Relaxed structures from a DFT study of C on O's site next to Sr on Hf's site in HfZrO4 (Pc); polar orthorhombic phase, Hf and Zr in alternate (001) planes, at a 3-fold site of O

They can include metastable forms, forms that only their symmetry keeps from distorting, and reference structures, such as a clean host or a free molecule. Many lattices were held, and may come from another functional. Learned potentials proposed many of the starting structures, and made any amorphous part.

A supercell with the defect (1 C, 15 Hf, 63 O, 1 Sr and 16 Zr atoms, charge -1, net moment 1 μB), relaxed in r2SCAN:
96
Lattice="10.5309 0 -0.0159 -0.0154 5.0511 10.1562 5.2654 -10.1022 -0.008" pbc="T T T"
Hf 10.711 -8.9 -0.005
Hf 13.327 -6.227 -0.006
Hf 5.431 -3.876 0.001
Hf 8.068 -1.145 -0.005
O 11.926 -5.253 1.197
O 9.313 -4.842 1.221
O 1.472 -0.151 1.189
O 9.297 0.256 1.239
O 6.674 -5.259 1.254
O 4.056 -4.886 1.26
O 6.69 -0.202 1.301
O 4.072 0.194 1.267
O 5.945 -7.942 1.787
O 8.582 -7.213 1.79
O 13.823 -7.21 1.829
O 5.942 -2.896 1.824
O 11.225 -2.939 1.77
O 3.35 -2.18 1.757
O 8.615 -2.168 1.785
O 11.216 -7.973 1.881
Zr 10.463 -1.167 2.31
Zr 5.095 -6.263 2.543
Zr 10.363 -6.198 2.538
Zr 7.734 -3.885 2.472
Zr 13.011 -3.899 2.518
Zr 5.109 -1.175 2.531
Zr 2.487 1.198 2.527
Zr 7.694 1.201 2.565
O 11.867 -5.362 3.717
O 8.993 -4.984 3.696
O 1.248 -0.115 3.734
O 6.436 -5.261 3.806
O 3.875 -4.866 3.823
O 3.864 0.213 3.811
O 6.46 -0.196 3.864
O 9.165 -0.091 3.863
O 12.571 -2.749 4.183
O 15.01 -7.33 4.316
C 9.693 -1.378 4.326
O 7.147 -7.907 4.369
O 9.8 -7.223 4.374
O 7.252 -2.955 4.358
O 4.615 -2.154 4.366
O 7.198 2.123 4.422
Hf 5.405 -3.905 5.044
Sr 10.55 -3.662 5.021
Hf 2.819 -1.153 5.041
Hf 8.03 -6.218 5.066
Hf 13.279 -6.189 5.06
Hf 10.702 1.143 5.086
Hf 5.401 1.21 5.092
Hf 7.775 -1.273 5.292
O 6.584 -5.262 6.319
O 14.558 -4.836 6.309
O 11.918 -0.207 6.29
O 4.016 0.209 6.345
O 11.953 -5.258 6.381
O 9.135 -4.926 6.403
O 6.565 -0.101 6.438
O 9.189 0.294 6.354
O 6.024 -2.783 6.773
O 3.327 -2.169 6.865
O 11.181 2.139 6.887
O 5.926 2.219 6.897
O 3.294 2.846 6.888
O 8.557 2.938 6.932
O 8.565 -2.178 6.983
O 11.244 -2.83 7.197
Zr 10.351 -6.173 7.574
Zr 15.596 -6.232 7.587
Zr 7.699 -3.935 7.608
Zr 12.961 -3.863 7.616
Zr 5.053 -1.162 7.625
Zr 10.319 -1.133 7.599
Zr 2.457 1.178 7.605
Zr 7.705 1.243 7.635
O 6.479 -5.234 8.859
O 11.74 -5.247 8.923
O 14.391 -4.855 8.871
O 9.126 -4.828 8.917
O 6.465 -0.177 8.916
O 11.751 -0.203 8.857
O 3.836 0.198 8.9
O 9.103 0.213 8.89
O 7.15 -2.853 9.424
O 4.528 -2.182 9.424
O 1.897 2.192 9.432
O 4.548 2.863 9.417
O 9.819 -2.136 9.512
O 7.17 2.193 9.493
O 9.811 2.891 9.468
O 12.487 -2.915 9.57
Hf 5.43 -3.856 10.12
Hf 8.057 -1.172 10.14
Hf 10.691 1.153 10.107
Hf 2.843 3.858 10.134

A supercell with the defect (1 C, 15 Hf, 63 O, 1 Sr and 16 Zr atoms, charge -1, net moment 1 μB), relaxed in HSE06:
96
Lattice="10.5309 0 -0.0159 -0.0154 5.0511 10.1562 5.2654 -10.1022 -0.008" pbc="T T T"
Hf 10.716 -8.896 0.018
Hf 8.073 -6.238 -0.002
Hf 13.327 -6.234 0.01
Hf 5.433 -3.876 0.009
Hf 2.866 -1.211 0.003
Hf 8.069 -1.151 -0.007
O 11.94 -5.243 1.208
O 9.33 -4.865 1.233
O 1.486 -0.141 1.198
O 9.314 0.228 1.216
O 6.688 -5.251 1.257
O 4.068 -4.903 1.266
O 6.711 -0.193 1.315
O 4.091 0.173 1.28
O 8.635 -2.195 1.746
O 5.956 -7.935 1.776
O 8.591 -7.238 1.781
O 13.835 -7.236 1.818
O 5.959 -2.882 1.802
O 11.239 -2.917 1.765
O 3.371 -2.2 1.755
O 11.224 -7.963 1.88
Zr 10.453 -1.153 2.325
Zr 7.734 -3.886 2.467
Zr 13.002 -3.896 2.531
Zr 5.124 -1.179 2.546
Zr 2.487 1.19 2.544
Zr 5.089 -6.276 2.553
Zr 10.364 -6.204 2.555
Zr 7.7 1.193 2.586
O 11.848 -5.344 3.725
O 8.981 -4.989 3.7
O 6.42 -5.28 3.806
O 3.86 -4.875 3.823
O 1.257 -0.14 3.751
O 9.224 0.016 3.803
O 3.867 0.198 3.815
O 6.47 -0.201 3.883
O 12.557 -2.745 4.182
O 15.006 -7.324 4.317
O 7.211 -2.987 4.313
O 4.606 -2.172 4.347
C 9.506 -1.319 4.267
O 7.138 -7.912 4.355
O 9.782 -7.235 4.361
O 7.175 2.146 4.402
Hf 5.398 -3.922 5.032
Sr 10.518 -3.616 5.029
Hf 2.822 -1.161 5.046
Hf 8.027 -6.227 5.069
Hf 13.266 -6.187 5.068
Hf 10.695 1.137 5.085
Hf 5.404 1.216 5.096
Hf 7.665 -1.39 5.409
O 6.588 -5.242 6.327
O 14.568 -4.842 6.315
O 11.921 -0.196 6.298
O 11.958 -5.241 6.393
O 9.144 -4.945 6.41
O 4.012 0.208 6.352
O 9.189 0.254 6.367
O 6.546 -0.071 6.457
O 6.115 -2.699 6.689
O 3.369 -2.189 6.852
O 5.938 2.241 6.879
O 11.185 2.15 6.878
O 3.296 2.834 6.879
O 8.562 2.923 6.915
O 8.64 -2.251 6.971
O 11.289 -2.786 7.168
Zr 10.353 -6.18 7.581
Zr 15.589 -6.239 7.588
Zr 7.71 -3.968 7.63
Zr 12.959 -3.858 7.62
Zr 5.038 -1.143 7.635
Zr 10.331 -1.127 7.624
Zr 2.446 1.186 7.611
Zr 7.713 1.245 7.643
O 6.459 -5.225 8.859
O 11.725 -5.231 8.928
O 14.377 -4.869 8.863
O 9.113 -4.848 8.928
O 6.454 -0.17 8.921
O 11.737 -0.183 8.869
O 3.82 0.183 8.9
O 9.086 0.197 8.902
O 7.143 -2.845 9.393
O 4.523 -2.196 9.403
O 1.89 2.201 9.425
O 4.541 2.847 9.403
O 9.799 2.872 9.434
O 9.816 -2.152 9.503
O 7.16 2.202 9.467
O 12.478 -2.903 9.558
Hf 5.431 -3.854 10.126
Hf 10.687 1.162 10.127

A supercell with the defect (1 C, 15 Hf, 63 O, 1 Sr and 16 Zr atoms, charge -1, net moment 1 μB), relaxed in PBEsol:
96
Lattice="10.5309 0 -0.0159 -0.0154 5.0511 10.1562 5.2654 -10.1022 -0.008" pbc="T T T"
Hf 10.716 -8.897 0.008
Hf 13.329 -6.229 -0.003
Hf 5.433 -3.879 0.001
Hf 8.072 -1.143 -0.008
O 11.927 -5.253 1.207
O 9.317 -4.851 1.228
O 1.475 -0.151 1.201
O 9.297 0.245 1.236
O 6.674 -5.267 1.257
O 4.057 -4.894 1.266
O 6.697 -0.204 1.315
O 4.077 0.186 1.279
O 5.948 -7.947 1.786
O 8.584 -7.226 1.784
O 13.827 -7.225 1.823
O 5.948 -2.896 1.814
O 11.229 -2.931 1.767
O 3.36 -2.19 1.757
O 8.626 -2.181 1.767
O 11.219 -7.972 1.886
Zr 10.451 -1.164 2.321
Zr 5.088 -6.275 2.54
Zr 10.36 -6.197 2.54
Zr 7.735 -3.893 2.457
Zr 13.004 -3.9 2.517
Zr 5.117 -1.177 2.536
Zr 2.486 1.19 2.532
Zr 7.695 1.19 2.582
O 11.854 -5.352 3.724
O 8.99 -4.983 3.698
O 1.25 -0.14 3.748
O 6.432 -5.285 3.807
O 3.869 -4.871 3.822
O 9.185 -0.046 3.839
O 3.865 0.208 3.816
O 6.462 -0.205 3.882
O 12.564 -2.754 4.179
O 15.006 -7.328 4.316
O 7.233 -2.984 4.316
C 9.581 -1.348 4.311
O 7.145 -7.921 4.366
O 9.789 -7.224 4.364
O 4.608 -2.162 4.352
O 7.186 2.135 4.412
Hf 5.404 -3.918 5.023
Sr 10.533 -3.631 5.021
Hf 2.82 -1.158 5.04
Hf 8.028 -6.223 5.062
Hf 13.273 -6.183 5.059
Hf 10.695 1.131 5.082
Hf 5.402 1.212 5.087
Hf 7.693 -1.365 5.386
O 6.58 -5.247 6.327
O 14.563 -4.828 6.316
O 11.921 -0.203 6.303
O 11.95 -5.245 6.388
O 9.138 -4.925 6.407
O 4.01 0.215 6.353
O 9.178 0.279 6.363
O 6.545 -0.071 6.456
O 6.11 -2.703 6.686
O 3.359 -2.18 6.858
O 11.179 2.141 6.885
O 5.931 2.239 6.888
O 3.294 2.849 6.887
O 8.556 2.941 6.924
O 8.613 -2.215 7.009
O 11.274 -2.801 7.178
Zr 10.351 -6.169 7.576
Zr 15.589 -6.233 7.583
Zr 7.702 -3.959 7.62
Zr 12.957 -3.862 7.615
Zr 5.042 -1.147 7.625
Zr 10.328 -1.116 7.602
Zr 2.453 1.184 7.605
Zr 7.705 1.25 7.636
O 6.474 -5.238 8.863
O 11.737 -5.243 8.928
O 14.391 -4.855 8.87
O 9.125 -4.829 8.926
O 6.468 -0.18 8.919
O 11.753 -0.199 8.867
O 3.835 0.197 8.902
O 9.102 0.214 8.896
O 7.145 -2.856 9.405
O 4.531 -2.185 9.409
O 1.898 2.19 9.43
O 4.55 2.862 9.409
O 9.807 2.889 9.449
O 9.827 -2.135 9.51
O 7.17 2.192 9.485
O 12.488 -2.916 9.562
Hf 5.43 -3.862 10.124
Hf 8.061 -1.179 10.137
Hf 10.692 1.156 10.11
Hf 2.849 3.851 10.144

A supercell with the defect (1 C, 15 Hf, 63 O, 1 Sr and 16 Zr atoms, charge -1, net moment 1 μB), relaxed in RPBE:
96
Lattice="10.5309 0 -0.0159 -0.0154 5.0511 10.1562 5.2654 -10.1022 -0.008" pbc="T T T"
Hf 13.325 -6.226 -0.019
Hf 5.43 -3.877 -0.006
O 11.909 -5.267 1.195
O 9.296 -4.828 1.215
O 1.457 -0.164 1.185
O 9.277 0.269 1.242
O 6.658 -5.273 1.252
O 4.04 -4.873 1.256
O 6.671 -0.215 1.288
O 4.056 0.208 1.256
O 5.933 -7.957 1.81
O 8.572 -7.201 1.808
O 13.812 -7.198 1.847
O 11.206 -2.959 1.803
O 3.335 -2.166 1.777
O 8.598 -2.156 1.812
O 11.204 -7.982 1.891
O 5.927 -2.91 1.852
Zr 10.455 -1.173 2.3
Zr 5.092 -6.259 2.532
Zr 10.36 -6.191 2.526
Zr 7.731 -3.888 2.466
Zr 13.007 -3.903 2.511
Zr 5.102 -1.17 2.517
Zr 2.486 1.195 2.511
Zr 7.684 1.201 2.546
O 11.868 -5.372 3.709
O 9.007 -4.972 3.686
O 1.265 -0.14 3.725
O 6.447 -5.272 3.799
O 3.884 -4.856 3.813
O 6.478 -0.207 3.844
O 3.877 0.227 3.796
O 9.182 -0.09 3.856
O 12.595 -2.786 4.212
O 15.03 -7.309 4.333
C 9.737 -1.366 4.34
O 9.822 -7.202 4.389
O 7.286 -2.976 4.389
O 4.639 -2.129 4.386
O 7.223 2.1 4.431
O 1.906 2.168 4.395
Hf 5.407 -3.902 5.038
Sr 10.544 -3.648 5.001
Hf 2.817 -1.153 5.029
Hf 8.033 -6.215 5.055
Hf 13.28 -6.189 5.051
Hf 10.707 1.141 5.077
Hf 5.403 1.207 5.078
Hf 7.794 -1.256 5.27
O 6.573 -5.279 6.315
O 14.544 -4.827 6.303
O 11.908 -0.221 6.291
O 4.002 0.222 6.34
O 9.171 0.314 6.343
O 11.933 -5.26 6.363
O 9.131 -4.904 6.386
O 6.55 -0.119 6.43
O 5.989 -2.819 6.819
O 3.306 -2.156 6.887
O 11.167 2.125 6.909
O 5.915 2.209 6.911
O 3.283 2.866 6.914
O 8.541 -2.155 7.002
O 8.542 2.953 6.963
O 11.218 -2.851 7.21
Zr 10.348 -6.164 7.555
Zr 15.595 -6.228 7.578
Zr 7.692 -3.934 7.595
Zr 12.955 -3.87 7.599
Zr 5.045 -1.164 7.617
Zr 10.316 -1.13 7.579
Zr 2.455 1.176 7.595
Zr 7.696 1.239 7.627
O 11.761 -0.221 8.846
O 6.494 -5.254 8.851
O 11.752 -5.264 8.904
O 9.137 -4.812 8.899
O 14.403 -4.837 8.859
O 6.475 -0.191 8.905
O 3.845 0.214 8.891
O 9.116 0.229 8.875
O 7.17 -2.877 9.443
O 4.547 -2.158 9.445
O 4.57 2.885 9.43
O 9.836 -2.114 9.523
O 1.915 2.167 9.45
O 7.191 2.169 9.513
O 9.835 2.918 9.495
O 12.507 -2.937 9.575
Hf 5.429 -3.86 10.113
Hf 10.696 -3.849 10.132
Hf 8.056 -1.17 10.128
Hf 10.693 1.15 10.097
Hf 2.844 3.861 10.119
Hf 8.054 3.908 10.141
